DFT results

Task: estimate the HSE06 result for MgPbP2 [I-42d].
Answer: theoretical least direct gap 1.12 eV

Q: What does r2SCAN give for a (100)-oriented tau7-Al3Fe2Si3 surface (NM calculation)?
A: The surface energy is 1.6 J/m2.